DFT results

L11 CuPt
functional: EAM (force field)
cell volume per atom: 13 Å³/atom

trigonal ZrHfCAs [P3m1]
functional: GGA-PBE
cell volume per atom: 16 Å³/atom